DFT (PBE) gives Nb7Ni6 in R-3m, No. 166 a formation energy from the elements of -0.23 eV/atom. hybrid DFT (HSE06) predicts that ordered InSe0.5S0.5 in R3m, No. 160 has a calculated minimum vertical gap between the valence and conduction bands of 1.79 eV, a calculated density of 4.62 g/cm3 and a formation energy with respect to competing phases of 7 meV per atom.